Simulation summary

[DFT-HSE06] wurtzite ZnO, defect pair of oxygen-site sulfur and oxygen-site nitrogen, charge 0, spin 1/2, about Cs symmetry, nucleus: Zn with 3 O at 1.96 to 1.99 Å and 1 N at 1.97 Å, 1.97 Å from the atom with the most spin, mean of 2 alike (remark: the isotropic part lacks core polarization): isotropic part of the zinc-67 hyperfine coupling = -4.82 MHz, Zn-67 anisotropic HFCC A_dip (A∥ = A_iso + 2A_dip) = 4.46 MHz